RPBE gives a Pd adatom on Co(0001) a distance to the nearest Co atom (at the easiest hop's saddle) of 2.45 Å, a height above the clean surface's outermost atom (at the easiest hop's saddle) of 2.02 Å, a Bader charge (at the easiest hop's saddle) of -0.23 e and a magnitude of its Hirshfeld spin moment (at the easiest hop's saddle) of 0.28 μB.